{"formula": "V_N + H near the Al2O3/Al0.25Ga0.75N(0001) interface", "case": "1.5 Å into the Al0.25Ga0.75N from interface 1, the Ga face, (0001), of Al0.25Ga0.75N against Al2O3", "xc": "HSE06 hybrid DFT", "remark": "one site in one model; its depth differs with its charge", "net spin polarization N↑ − N↓ in charge state -2 [Bohr magnetons]": 0.00, "shortest interatomic distance from the H atom to a bonded neighbour, Ga, charge state -2 [Å]": 1.692, "IAO atomic charge of H for the defect in charge state -2 [e]": -0.22}
{"formula": "Ni_i in amorphous Zr2Al2O7", "case": "charge +3, Fermi level at mid-gap, mean over cells' lowest sites", "xc": "DD-PBE0 on r2SCAN geometries", "remark": "not checked against measurements; a learned potential made the glass", "solution energy relative to a free Ni atom [eV]": -1.75}
{"formula": "monoclinic ZrO2", "sg": "P21/c", "case": "Si on Zr's site next to a vacancy of Zr, charge -4, C1 symmetry, local vibrational mode: the 3rd highest of 3, mainly a stretch of O-Si", "xc": "r2SCAN meta-GGA", "remark": "its lab check passed, but had no case like this", "harm. freq. [cm⁻¹]": 869, "harmonic frequency with the defect's ²⁸Si replaced by ³⁰Si [cm⁻¹]": 863, "harmonic frequency ω with an O atom 1.65 Å away from the defect's Si labeled as ¹⁸O instead of ¹⁶O [cm⁻¹]": 839}
{"formula": "4H-silicon carbide", "case": "S–H defect pair (S(C)–H(i)), in its lowest form at each charge", "xc": "HSE06 hybrid DFT", "remark": "not checked against measurements", "lowest principal elastic dipole moment at charge +1 and E_F = E_v (positive sign: defect expands the lattice) [eV]": 15.5, "second-largest principal value of the elastic dipole tensor P_ij at q = +1 with the Fermi level at the valence band edge (positive sign for expansion) [eV]": 18.4, "maximum principal elastic dipole, charge +1, E_F − E_VBM = 0 (positive for expansion) [eV]": 19.1}